With r²SCAN, we obtain for La2Pd6B in P-3m1 a Drude plasma frequency of 3.34 eV, a root-mean-square Fermi velocity of 5.83 ×10⁵ m/s, an electrical resistivity times electron MFP of 26.9 ×10⁻¹⁶ Ω m², a plasma frequency along the direction where it is lowest of 3.10 eV, a highest plasma frequency ω_p in any direction of 3.78 eV and a resistivity scaling figure of merit ρλ for the best axis of 20.7 ×10⁻¹⁶ Ω m².